AgPb2TeO6 [R3] by r2SCAN -> volume 14.8 Å³ per atom
PrMn2Ge2 [I4/mmm] by r2SCAN -> volume 19.3 Å³ per atom
Na3Tm2BiTe6 [C2/m] by r2SCAN+rVV10 -> volume 31.0 Å³ per atom
CaCuBi [F-43m] by r2SCAN+rVV10 -> volume 24.0 Å³ per atom
ordered Ge0.125Si0.875 [P-43m] by r2SCAN -> volume 20.4 Å³ per atom
ordered Mg0.75Cd0.25O [Pmmm] by r2SCAN -> volume 10.4 Å³ per atom
Co2Pt [Cm] by r2SCAN -> volume 12.5 Å³ per atom
Ca2ZnSb2 [Ibam] by r2SCAN+rVV10 -> volume 27.9 Å³ per atom